DFT results

compound; space group; case; theory; result
O3-sodium cobalt oxide(11-20) surface; R-3m; 8.7 Å film; r2SCAN+rVV10; surface energy 2.27 J/m2
AlTaO4 (aluminium tantalate); C2/m; (110) surface plane, 7.2 Å film; HSE06@PBE; electron affinity 2.56 eV